Simulation summary

At the DFT-HSE06 level, a (11-20)-oriented surface of trigonal Li2BaSrSb2 (lithium barium strontium antimonide) (P-3m1) (12.1 Å thick) shows a mean distance to the nearest neighbour of 2.966 Å, a distance between the film's outermost nuclei of 10.03 Å and a shortest distance between two atoms of 2.704 Å. According to HSE03, the (110) surface of rock-salt ZnO (Fm-3m) (4.5 Å film) has a calculated band gap of 0.2 eV. Experiment gives bulk ZnO (wurtzite, P63mc) a band gap of 3.2 eV. At the DFT-HSE06 level, triclinic Cd6ZnHgS6Te2 (P1) shows a density of 5.316 g/cm³, a mean distance to the nearest neighbour of 2.536 Å, a lattice constant a of 8.146 Å, a lattice constant b of 8.167 Å, a lattice constant c of 8.472 Å and a mean distance from Zn to its 4 nearest neighbours of 2.474 Å. At the DFT-HSE06 level, a (11-20)-oriented surface of rhombohedral CuInO3 (copper indium oxide) (R3m) (5.1 Å thick) (remark: doubtful: it includes the strain energy of another functional's geometry) shows a surface energy of 1.0 J/m². According to DFT-r2SCAN, a neutral vacant Cd site (Va_Cd) (site 1 of 3) in monoclinic Mg2Cd3Zn3S8 (magnesium cadmium zinc sulfide) (Pm) (calculated in a cell of 32 atoms) (remark: doubtful: the moment doesn't fit the electron count, so bands are partly filled on this k-mesh) has a net spin moment of the cell of 1.799 μB and a largest spin moment on one atom of 0.307 μB. According to DFT-HSE06, orthorhombic Rb2Co2NiS4 (rubidium cobalt nickel sulfide) (Fmmm) has a calculated widest gap near the Fermi level of 1.980 eV, a calculated gap between filled and empty levels of 1.980 eV and a largest spin moment on one atom of 1.057 μB. At the DFT-PBEsol level, Co substituting for Ni in MgIrNiGa (F-43m) (1 in 8) shows a substitution energy of 0.3 eV. According to DFT-r2SCAN, Co substituting for Fe in calcite-type FeBO3 (R-3c) (1 in 8) has a substitution energy of 1.7 eV. According to TM, Al on the Zn site (Al_Zn) (site 1 of 3) in monoclinic Mg2Zn5O7 (magnesium zinc oxide) (C2/m) (1 in every 15 substituted) (remark: doubtful: it includes the strain energy of another functional's geometry) has a substitution energy of -2.0 eV. At the DFT (LDA) level, hexagonal Zn3HgS4 (zinc mercury sulfide) (P63mc) (remark: doubtful: it includes the strain energy of another functional's geometry) shows an energy of mixing from ZnS and HgS in the P63mc structure of 11.75 meV/atom. According to DFT-HSE06, Ga on the Hg site (Ga_Hg) (site 1 of 3) in monoclinic Cd5Hg3Se4Te4 (Pm) (1 in every 6 substituted) has a calculated widest gap near the Fermi level of 0.429 eV and a calculated gap between filled and empty levels of 0.000 eV. According to DFT-PBEsol, a (110)-oriented surface of tetragonal Ta5W4Pd intermetallic (P4/mmm) (9.1 Å thick) has a work function of 4.8 eV. According to MACE-MPA-0 (machine-learned potential), As on the Si site (As_Si) in ThCr2Si2-type NpCo2Si2 (1 in every 10 substituted) (remark: not the ground state) has a substitution energy of -0.1 eV. According to DFT-HSE06, Pb on the P site (Pb_P) (site 1 of 2) in rhombohedral BaGe7P12 (R-3) (1 in every 24 substituted) (remark: doubtful: it includes the strain energy of another functional's geometry) has a substitution energy of 1.7 eV. According to r2SCAN+rVV10, a neutral Hg vacancy in Cd2HgZnS4 (P1) (32-atom cell) (remark: doubtful: the moment doesn't fit the electron count, so bands are partly filled on this k-mesh) has a net spin moment of the cell of 1.253 μB and a largest spin moment on one atom of 0.153 μB. According to HISS, the (100) surface of Fr2PtH2 (I4/mmm) (4.4 Å film) (remark: doubtful: it includes the strain energy of another functional's geometry) has a surface energy of 0.3 J/m². According to DFT-PBEsol, tetragonal Zn7Al intermetallic (I4/mmm) has a density of states within about 0.2 eV of the Fermi level of 0.296 states/eV per atom. According to HISS+SOC, tetragonal Pb3Sn2S4Se (I4mm) (remark: doubtful: the gap is so narrow that the bands may be crossed or inverted) has a calculated smallest direct gap of 0.082 eV. According to HSE03, Ag substituting for Ir in IrPd3Al4 (R3) (1 in 4) has a density of states within about 0.4 eV of the Fermi level of 0.296 states/eV per atom. At the PBEsol+DMFT level, cubic TiV3N4 (titanium vanadium nitride) (Pm-3m) shows a largest lasting moment of a d shell in the paramagnet of 0.619 μB, a largest instantaneous moment of a d shell of 1.844 μB and a mass enhancement of the quasiparticles of 1.771. At the SCAN+rVV10 level, a (100)-oriented surface of tetragonal Ni3Ge (nickel germanide) (I4/mmm) (9.0 Å thick) shows a calculated band gap of 0.0 eV. According to DFT-HSE06, a (001)-oriented surface of monoclinic Hf2V2C3 (hafnium vanadium carbide) (C2/m) (14.9 Å thick) has a magnetic moment of 0.2 μB per atom. According to DFT-PBEsol, a neutral vacant Rh site (Va_Rh) (12-fold site) in tetragonal ZrRh5P (zirconium rhodium phosphide) (P4/mmm) (calculated in a cell of 28 atoms) has a density of states within about 0.4 eV of the Fermi level of 0.810 states/eV per atom. According to r2SCAN+D4, orthorhombic Sr3Cu2O5 (strontium copper oxide) (Immm) has a density of states within about 0.4 eV of the Fermi level of 0.190 states/eV per atom.